Simulation summary

Calculations on double perovskite bismuth iron chromium oxide with r²SCAN yield a cell volume per atom of 12.2 Å³/atom.
With Boltzmann equation in r2SCAN+rVV10, with Ce's mass set to 232, we obtain for Li2CeP2 [P-3m1] (temperature: 300, grain: 50, mass of: Ce, mass: 232.0) a coherence fraction κ_C/(κ_P + κ_C) at room temperature from r2SCAN BTE calculations with one element's mass modified of 0.98 %, a relative weight of four-phonon processes in the scattering of heat-conducting phonons at room temperature after changing the mass of one atomic species (r2SCAN Boltzmann transport) of 4.6 %, a mean free path Λ_50 at which the normalized cumulative κ_lat reaches 0.5 (r²SCAN BTE, one element's mass modified, T = 300 K) of 91.3 nm, a lattice thermal conductivity along the a axis at room temperature from the Boltzmann transport equation in r2SCAN with the atomic mass of one element changed of 10.75 W/(m·K), a phonon thermal conductivity along the b axis at room temperature from r²SCAN Boltzmann transport calculations with the mass of one atomic species modified of 10.75 W/(m·K) and a phonon thermal conductivity in the c direction at room temperature from the BTE with r2SCAN force constants and one element assigned a different mass of 6.20 W/(m·K).
Calculations on barium nickel fluoride (BaNi2F6) [No. 162] with r2SCAN+U yield a calculated band gap of 5.08 eV.
Calculations on BC8 elemental silicon with r²SCAN yield a ΔE_f of 0.19 eV per atom.
Calculations on Y4Mg3In14Sn3N24 [Cm] with r²SCAN yield a calculated band gap of 0.69 eV.
With GGA-PBEsol, we obtain for In2Rb2Sb2I [No. 139] a density of 4.72 g/cm3, an energy relative to the most stable decomposition products of 47 meV atom⁻¹ and a total DOS at the Fermi energy of 0.11 per eV per atom.
With r2SCANh, we obtain for zinc zirconium titanium nitride (Zn4ZrTi3N8) [No. 8] a calculated band gap of 2.15 eV.
With r2SCAN+rVV10, we obtain for trifluoroamine oxide (NOF3) [No. 164] a magnetization M of 0.00 μB per atom.